Computed values

ZnSiO3 (space group Ibam) by MS1 (remark: doubtful: a label or description may not fit the structure that was computed) => calculated smallest direct gap 4.063 eV
AgPbOBr (space group P4/nmm), at 4 GPa by r²SCAN+rVV10 => calculated smallest direct gap 1.024 eV
Ba6SnO8 (space group Fm-3m) by evGW@r²SCAN => calculated smallest direct gap 3.012 eV
C4H6O2S2 (space group P-1), at 4.5 GPa by HSE06+D3 => calculated smallest direct gap 3.752 eV
Ag3TeO3F3 (space group R3) by HSE06 hybrid DFT => calculated smallest direct gap 1.614 eV
PbSiO3 (space group Pmmn), on the lattice of PbCO3 by HSE06 hybrid DFT => calculated smallest direct gap 4.782 eV, hole mass (harmonic mean over directions) 0.997 m_e, median energy of the optical transitions 8.694 eV
K4ZnAsP (space group R3m) by SCAN => calculated smallest direct gap 1.238 eV
Zn2LaBiO6 (space group R-3), +1.8% shear strain between [11-20] and [1-100] by GW (G0W0@r²SCAN) => calculated smallest direct gap 3.708 eV
BaBiSe3 (space group P-1) by HSE06 hybrid DFT (remark: doubtful: the k-points may have missed a band edge, or a crossing of bands) => calculated smallest direct gap 0.520 eV
PbSi4O9 (space group P-6c2) by M05-2X => calculated smallest direct gap 8.152 eV
ScOCl (space group Pmmn) by GW (G0W0@HSE06) => calculated smallest direct gap 7.668 eV
Na2CO3 (space group P63/mmc), -0.5% biaxial strain in the (0001) plane by GW (G0W0@PBE) => calculated smallest direct gap 5.959 eV
CaIn2As2 (space group P63/mmc) by evGW0@r²SCAN => calculated smallest direct gap 0.612 eV
C4O2S4 (space group P2_1/c), at 1.5 GPa by HSE06+D3 => calculated smallest direct gap 3.481 eV, hole mass (harmonic mean over directions) 2.882 m_e
Ag2LaSbTe3S (space group Pm), on the lattice of Na2LaSbTe3S by GW (G0W0@r²SCAN) => calculated smallest direct gap 1.449 eV
BaAl2Sn2O8 (space group P-3) by DFT (PBEsol) => calculated smallest direct gap 2.780 eV